{"compound": "amorphous In-Ga-Zn oxide (In:Ga:Zn = 4:1:1)", "system": "O atom (bonded to 3 In and 1 Zn; 2.69 Å from the defect) at an O vacancy holding two H (charge 0; as two H on metals; the missing O was bonded to 3 In and 1 Zn; nearest metals In at 2.1 Å, In at 2.1 Å, In at 2.1 Å, In at 3.3 Å and In at 3.8 Å)", "method": "r2SCAN", "remark": "such values missed their lab check; a learned potential made the glass; includes a lasting rearrangement of the glass", "electric quadrupole coupling constant C_Q of the O-17 nucleus [MHz]": 2.19, "EFG tensor asymmetry": 0.84}
{"compound": "gas-phase dissociative ionization e⁻ + nBuSH → CH2CH2SH + C2H5⁺ + 2 e⁻", "system": "parent molecule: 1-butanethiol", "method": "PBE0-D3(BJ)//ωB97X-D3(BJ)", "remark": "not checked against measurements", "0 K thermochemical threshold energy [eV]": 11.71}
{"compound": "F⁻ production by DEA to gas-phase GeHF2 with GeHF as the neutral fragment", "method": "B2GP-PLYP-D3(BJ)//ωB97X-D3(BJ)", "remark": "not checked against measurements", "0 K thermochemical threshold energy [eV]": 0.50}
{"compound": "clean (111) facet of Cu", "system": "reaction Ru(dmbd)(CO)3 → Ru(dmbd)(CO)2* + CO* (Ru(dmbd)(CO)3 = tricarbonyl(2,3-dimethylbutadiene)ruthenium) at a full inhibitor layer of pyridine (bound by pyridine → C5H4N* + ½ H2; 4.7 per nm²), less one molecule per cell,, A = 1.48 nm² per cell", "method": "r2SCAN+rVV10", "remark": "an unconfirmed saddle", "Bader charge of the reacting Cu atom at the transition state [e]": -0.01, "Bader charge of the reacting Ru atom at the transition state [e]": 0.81, "Bader charge of the reacting C atom at the transition state [e]": 0.89}
{"compound": "3C-SiC", "space_group": "F-43m", "system": "Pt on C's site, neutral", "method": "PBEsol (partly with r2SCAN force constants) + T-matrix", "remark": "not checked against measurements; from a small supercell, whose images affect the defect strongly", "phonon frequency at the scattering resonance [THz]": 2.7}
{"compound": "non-crystalline In-Zn oxide of metal composition In:Zn = 1:1", "system": "Zn atom (bonded to 4 O at 1.97 to 2.06 Å), defect-free quenched configuration #1", "method": "r2SCAN with semicore states", "remark": "such values missed their lab check; a learned potential made the glass", "C_Q(⁶⁷Zn) [MHz]": 20.3}
{"compound": "TaNiGe", "space_group": "Pnma", "system": "r2SCAN structure, axes b < a < c", "method": "PBEsol", "G/A (ballistic) across (001) [×10¹⁵ S/m²]": 0.337, "G/A (ballistic) across (100) [×10¹⁵ S/m²]": 0.485, "G/A (ballistic) across (010) [×10¹⁵ S/m²]": 0.355, "G/A (ballistic) across (110) [×10¹⁵ S/m²]": 0.368, "G/A (ballistic) across (101) [×10¹⁵ S/m²]": 0.436, "G/A (ballistic) across (011) [×10¹⁵ S/m²]": 0.354}
{"compound": "amorphous Ta2O5 with 4.7 OH per nm²", "system": "reaction O-H* + MoOF4 → O-MoOF3* + HF, 1.27 nm² cell", "method": "optB88-vdW//r2SCAN+rVV10", "remark": "not checked against measurements; one patch of a glass that a learned potential made; the slab has a lower form", "energy change of reaction from isolated reactants to adsorbed products [eV]": -1.82, "ΔE, separated reactants → separated products [eV]": -1.11, "product desorption energy [eV]": 0.71}